Calculated properties

| compound | symmetry | method | calculated smallest direct gap [eV] | density ρ [g/cm3] | energy relative to competing phases [meV/atom] |
|---|---|---|---|---|---|
| K4HgSb2 | R-3m | HSE06 | 1.47 | 3.15 | -63 |